| compound | symmetry | method | average Bader charge of Sn [e] | average Bader charge of Te [e] | average Bader charge of Se [e] |
|---|---|---|---|---|---|
| Sn6Te5Se | C2/m, monoclinic | r2SCAN+rVV10 | 0.72 | -0.69 | -0.89 |